Computed values

RuIr2 in P-3m1, no. 164; r²SCAN; unscreened plasma frequency: 9.53 eV; root-mean-square Fermi velocity: 7.25 ×10⁵ m/s; ρλ: 4.21 ×10⁻¹⁶ Ω m²; minimum plasma frequency: 8.34 eV; largest principal plasma frequency: 10.07 eV; ρλ product along the best axis: 3.78 ×10⁻¹⁶ Ω m²